trigonal Cs2AuMnCl6 in P-3m1, at p = 4 GPa; PET-OMat-S (machine-learned potential); mean atomic volume 25.2 Å3/atom